| formula | case | functional | remark | result |
|---|---|---|---|---|
| SiO₂ (amorphous, Si-CH₃ surface density 4.1/nm²) | methoxo(methyl)bis(methylcyclopentadienyl)hafnium adsorbed, 1.45 nm² cell | ωB97M-V//r²SCAN+rVV10 | not checked against measurements; one patch of a glass that a learned potential made; the slab may have a lower form | molecular adsorption energy (negative if bound) -0.83 eV |
| thermal ALD of Mo on Mo(110) using Mo(PhMe)2 followed by HCHO | doses: 10 Pa for 2 s then 100 Pa for 10 s, with 5 s purges | a mean-field microkinetic model on optB88-vdW//rev-vdW-DF2 (worse than guessing on published processes) | this model missed its lab check; the model has no sink for the precursor's carbon, so any that stays limits growth; saturation is unsure, as dense layers rebuild the surface; no growth of Mo, with solid C favoured; that may be false, as this functional puts deposition too far uphill | net Mo growth per cycle at 100 °C 0.00 atoms/nm²; net Mo growth per cycle at 200 °C 0.00 atoms/nm²; net Mo growth per cycle at 300 °C 0.00 atoms/nm²; net Mo growth per cycle at 400 °C 0.00 atoms/nm² |
| Al₂O₃ in the amorphous state | reaction Al-O + H2S → Al-SH + H-O of one molecule with one Al-O bond, at one 1.82 Å bond picked as typical, with the attacked Al bonded to 5 O, and the leaving O to 3 Al at angles of 118° and 132° to the bond | r²SCAN on r²SCAN+rVV10 geometries | not checked against measurements; a learned potential made the glass; other bonds change too; the search is unsure in glasses with a metal; includes a lasting rearrangement of the glass | relative energy ΔE of the reactant complex (free gas + empty glass = 0) 4.65 eV |
| amorphous InGaZnO4 of low density (5.24 g/cm³) | Zn atom (bonded to 4 O at 1.92 to 2.06 Å), defect-free, quenched sample 4 | LAK on r²SCAN geometries | such values missed their lab check; a learned potential made the glass | ⁶⁷Zn NQCC (C_Q) 26.8 MHz |